Within PBEsol, Zn₃Pb₂S₄Se (space group R3m) is found to have a D_calc of 5.519 g cm⁻³, an average nearest-neighbor distance of 2.474 Å, a unit-cell parameter a of 3.920 Å, a unit-cell edge length c of 55.48 Å and a mean bond length between the Pb site and its 4 nearest neighbours of 2.808 Å. PdCoGe₂ (space group Pmn2₁) (+3% strain along the [100] axis, no transverse cell relaxation) was studied in rSCAN, where its DOS near EF (about ±0.2 eV) equals 0.311 states/eV per atom, its E_strained − E_unstrained equals 6.545 meV/atom and its uniaxial stress σ (positive in tension) equals 4.995 GPa. Al₂CuNi (space group P4mm) was studied in LDA, where its DOS near EF (about ±0.2 eV) equals 0.310 states/eV per atom and its average Fermi velocity equals 6.679 10⁵ m/s. Within WC, Zr₂PbBaO₆ (space group P4/mmm) (external pressure of 6 GPa) is found to have a calculated energy band gap of 3.39 eV.